{"compound": "V2MoO8", "space_group": "C2/m", "method": "r2SCAN meta-GGA", "bulk-to-shear modulus ratio": 2.10, "v_l [km s⁻¹]": 8.38, "shear wave velocity [km s⁻¹]": 4.52, "average acoustic velocity [km s⁻¹]": 5.05, "θ_Debye [K]": 648, "minimum lattice thermal conductivity κ_min [W/(m K)]": 1.8}
{"compound": "Ni2TlS3", "space_group": "P-3m1, No. 164", "method": "r2SCAN meta-GGA", "electron effective mass in the ab plane [m_e]": 0.47, "conduction-band effective mass along c [m_e]": 0.71}